Simulation summary

r²SCAN predicts that N2 P1 W3 in R32, no. 155 has a D(E) averaged from about 0.4 eV below to about 0.4 eV above EF of 0.534 states/eV per atom and a largest normal-mode wavenumber at the simulation cell's Brillouin-zone center of 508.6 cm⁻¹.
PBEsol predicts that a neutral Au-on-Te antisite in Au2AgAlTe4 in I-42m (32-atom cell) has a D(E) averaged from about 0.4 eV below to about 0.4 eV above EF of 0.504 states/eV per atom.
r²SCAN gives nickel-site palladium in Co3 Fe6 Ni2 Pt1 in P4/mmm, no. 123 (12.5% Pd) a D(E) averaged from about 0.4 eV below to about 0.4 eV above EF of 0.649 states/eV per atom, an electron spin polarization in an energy window around EF of -56.23 %, a net spin magnetization integrated over the cell of 98.28 μ_B and a largest local spin magnetic moment μ_spin of 3.052 μ_B.
r²SCAN gives Ga3 In4 Sr1 in P4/mmm, no. 123 a D(E) averaged from about 0.4 eV below to about 0.4 eV above EF of 0.315 states/eV per atom.
r²SCAN predicts that a neutral scandium antisite on the gold site (8-fold site) in Au3 In1 Sc4 in R3̄m, no. 166 (32-atom cell) has a D(E) averaged from about 0.4 eV below to about 0.4 eV above EF of 0.863 states/eV per atom.
r²SCAN predicts that a neutral zinc antisite on the rhodium site in Rh1 Zn7 in Fm3̄m, no. 225 (32-atom cell) has a D(E) averaged from about 0.4 eV below to about 0.4 eV above EF of 0.256 states/eV per atom.
PBEsol gives Pt1 Rh9 Ru2 in P4/mmm, no. 123 a D(E) averaged from about 0.4 eV below to about 0.4 eV above EF of 1.213 states/eV per atom.
r2SCAN+SOC gives Mo1 Ru2 Si3 Zr3 in Cm, no. 8 a D(E) averaged from about 0.4 eV below to about 0.4 eV above EF of 0.342 states/eV per atom.